DFT results

We ran DFT (PBEsol) on Ni3RuSi8 (space group P4/mmm, no. 123) and found that its ΔE_f is -0.5 eV/atom.